- Ca3O12Ta4 (space group No. 229): r2SCAN meta-GGA formation energy from the elements -3.1 eV per atom
- GaLi2Rh (space group No. 216), compare: elements: DFT (PBEsol) electronic band gap from the PBE functional revised for solids (PBEsol) 0.00 eV
- AsGePZn (space group No. 9): r2SCAN meta-GGA rigidity modulus 49 GPa, Young's modulus E 122 GPa
- MgO10P2Ti2 (space group No. 14): HSE06 hybrid DFT average volume per atom 12 Å^3/atom